Calculated properties

When TaCl4 (C2/m, #12) is calculated with optB88-vdW//rev-vdW-DF2 (remark: not checked against measurements), the heat of formation at 298 K from solid tantalum and Cl2 gas at 1 bar, with harmonic phonons is -1.551 eV per atom.
When a free-standing (112) film of 8 cation layers cut from tetragonal (P42/nmc) Hf0.5Zr0.5O2 (indexed on a 3.6 × 3.6 × 5.2 Å cell, Hf and Zr in alternate planes, with 1 HF taken up on each face per 37 Å² cell) is calculated with r2SCAN+rVV10 (remark: not checked against measurements; it may have no barrier to the lower form; sensitive to the arrangement of H; only metastable), the effective coordination number in cation layer 1, counted from the surface with the higher vacuum level is 5.6, the effective coordination number in cation layer 2, counted from the surface with the higher vacuum level is 6.0, the effective coordination number in cation layer 3, counted from the surface with the higher vacuum level is 6.9, the effective coordination number in cation layer 4, counted from the surface with the higher vacuum level is 6.4, the effective coordination number in cation layer 5, counted from the surface with the higher vacuum level is 6.5 and the effective coordination number in cation layer 6, counted from the surface with the higher vacuum level is 7.0.
When a C atom (in a molecule with no bond to the surface; bonded to N and 2 C; C-N 1.36 Å, C-C 1.39 to 1.41 Å) of intact adsorbed benzotriazole on amorphous SiO2 with 4.1 Si-CH3 per nm² (coverage 0.69 per nm²) is calculated with r2SCAN on r2SCAN+rVV10 geometries (remark: one small patch, and a learned potential made the glass), the Q_Bader of C (ground state) is 0.35 e, the Bader charge of C with the core hole (hole charge included) is -0.80 e and the gain in QTAIM electron population of the adsorbate due to the core hole (exaggerates the charge transfer) is 0.08.
When O at the Mo(110)/bcc Ta(110) coincidence interface (most stable site, one solute atom per 0.63 nm², matched at 9:8 surface cells, rotated by 19.5°, Ta strained by 1.1% and 1.1%) is calculated with r2SCAN meta-GGA (remark: an idealized interface, with no sites tried inside the Ta; an atom of the conductor has entered the other material), the distance between the oxygen solute and its closest tantalum neighbor is 1.99 angstrom, the O solute charge from Bader analysis is -1.41 e and the oxygen solute atomic volume from Voronoi analysis is 10.3 Å³.
When the reaction Zr-O + H2O → Zr-OH + H-O of one molecule with one Zr-O bond in non-crystalline ZrSiO4 (lowest found in a search over such bonds) is calculated with PBE0-D3(BJ) on r2SCAN+rVV10 geometries (remark: barely checked against measurements; a learned potential made the glass; probably about 0.2 eV too low, to judge by coupled cluster on molecules; the search is unsure in glasses with a metal; the attacked bond doesn't fully break), the transition-state energy relative to the gas-phase molecule and pristine glass is -0.81 eV.
We ran ωB97M-V//ωB97X-D3(BJ) on the ligand-exchange pathway from MoBr4 + SiH2Cl2 to MoBr3Cl + SiH2BrCl in the gas phase and found that its transmission coefficient κ (Eckart tunneling, highest TS, 100 °C) is 1, its transmission coefficient κ (Eckart tunneling, highest TS, 200 °C) is 1, its transmission coefficient κ (Eckart tunneling, highest TS, 300 °C) is 1 and its transmission coefficient κ (Eckart tunneling, highest TS, 400 °C) is 1.
We ran RPBE-D3//r2SCAN+rVV10 on Al(OMe)3 adsorbed on hydroxylated α-Al2O3(0001), with 15.3 bridging OH per nm² (coverage 0.73 per nm², intact) (remark: not checked against measurements; counts from the monomer, though the vapour can be largely dimers) and found that its adsorption energy E_ads (negative = exothermic) is -2.41 eV.
We ran harmonic transition-state theory on optB88-vdW//rev-vdW-DF2 on *CH2CHCH → *CHCHCH + *H on t-WSi2(112) (tetragonal phase, Si-terminated) (remark: the same calculation in rev-vdW-DF2 missed its lab check on barriers) and found that its log10(kf/s⁻¹) at 200 °C is -0.9, its log10(kf/s⁻¹) at 300 °C is 1.6, its log10(kf/s⁻¹) at 400 °C is 3.3 and its log10 of the backward rate constant in site⁻¹ s⁻¹ at 300 °C and unit coverages is 1.4.
When the gas-phase ion-pair formation e⁻ + Nb(vinyl)F4 → Nb(vinyl)F3⁺ (rearranged) + F⁻ + e⁻ is calculated with ωB97M-V//ωB97X-D3(BJ) (remark: not checked against measurements), the thermochemical reaction threshold ΔE(0 K) is 9.38 eV.
When the gas-phase dissociative ionization e⁻ + SiH(NHtBu)2 → Si(NHtBu)2⁺ + H + 2 e⁻ is calculated with r2SCAN-D4//ωB97X-D3(BJ) (remark: not checked against measurements), the thermochemical reaction threshold ΔE(0 K) is 8.99 eV.
When the gas-phase dissociative electron attachment e⁻ + NiF → Ni + F⁻ is calculated with r2SCAN-D4//ωB97X-D3(BJ) (remark: not checked against measurements; an electronic state is unsure), the thermochemical reaction threshold ΔE(0 K) is 1.10 eV.
We ran r2SCAN meta-GGA on an O atom (bonded to 3 Ga at 1.87 to 1.92 Å) in amorphous Ga2O3 (a-Ga2O3) (defect-free, quenched sample 4) (remark: such values missed their lab check; a learned potential made the glass) and found that its ¹⁷O quadrupole coupling constant (C_Q) is 5.18 MHz and its electric-field-gradient (EFG) asymmetry η is 0.33.